First-principles data

| compound | symmetry | functional | result |
|---|---|---|---|
| ZrSc2Ir6Co3 | C2/m | r²SCAN | avg. distance from Zr to its 12 NNs 2.765 Å; avg. distance from Sc to its 12 NNs 2.755 Å |
| ZrTi3Ta6Si8 | P1 | r²SCAN | avg. distance from Zr to its 12 NNs 2.993 Å |
| Zr2Ti2Nb2Ni9 | P1 | r²SCAN | avg. distance from Zr to its 12 NNs 2.735 Å |
| Zr6Sc2Si | Immm | r²SCAN | avg. distance from Zr to its 12 NNs 3.148 Å |